Calculated properties

(111)-oriented CrRh$_3$ surface (Pm$\bar{3}$m), 4.3 Å thick film by LDA (remark: doubtful) => electronic density of states near the Fermi level (within about 0.2 eV) 1.675 states/eV per atom
SrMg$_5$In$_6$, (010)-oriented film, thickness ≈ 7 Å, indexed as {110} in the underlying tetragonal cell, Al substituted for the outermost In by r2SCAN => E$_{vac}$ − E$_F$ 3.79 eV
CrRhNi2 (F222) by r²SCAN+rVV10 (remark: doubtful) => electronic density of states near the Fermi level (within about 0.4 eV) 1.113 states/eV per atom, highest spin magnetic moment among all atomic sites 2.512 μ_B
(010)-oriented SrPt$_2$InSb surface (P2$_1$/m), 4.5 Å thick film by PET-OMat-S (machine-learned potential) => surface energy per unit area 0.56 J/m²
(010)-oriented WHg$_2$TlF$_6$ surface (Immm), 7.8 Å thick film by PBEsol => electronic density of states near the Fermi level (within about 0.2 eV) 1.534 states/eV per atom
Ag$_5$PdAl$_9$ (R3) by HSE03+SOC => calculated energy band gap 0.00 eV
orthorhombic LaTiO$_3$ (Pnma), Pt$_\text{Ti}$ center, 1 out of 8 by r2SCAN => lattice parameter a 5.660 Å, length of lattice vector b 7.917 Å, unit-cell parameter c 5.629 Å, average bond length at the dopant site (6 nearest neighbors) 2.300 Å, per-atom volume change ΔV/V$_0$ 2.643 %
Ni$_5$AsTe$_2$ (I4/mmm), atomically thin sheet, 2-layer slab by optB88-vdW => E$_{vac}$ − E$_F$ 4.25 eV
(001)-oriented V$_2$MnPd$_8$ surface (C2/m), 11.7 Å thick film by HSE06 => calculated energy band gap 0.00 eV
Sr3CaAl8 (P3m1), Na substituting for Sr (next to 12 Al and 4 Sr), 1 in 9 by r2SCAN => electronic density of states near the Fermi level (within about 0.4 eV) 0.440 states/eV per atom
Nb$_2$Au (P4/nmm) by PBEsol => V/N 17.4 Å3/atom
Co$_3$RhSb$_8$ (P1) by PET-OMat-S (machine-learned potential) => V/N 21.0 Å3/atom
Au$_3$InGaSb, (100)-oriented film, ~8 Å thick, indexed on the ordered crystal's axes, outermost In replaced by Pb by PBEsol => E$_{vac}$ − E$_F$ 3.84 eV
In2Ga2P3As (Cm), (010) surface, 8.1 Å film by HISS => valence band maximum below the vacuum level 6.01 eV
V$_3$Mo$_2$Ru (P4/mmm) by r2SCAN => heat of formation -0.24 eV per atom
BaPd$_4$SnP$_2$ (P4/mmm), V$_\text{Ba}^{0}$ center, 32-atom cell, μ$_i$ = μ$_i$(pure element) by PBEsol => ΔE$_f$ 3.55 eV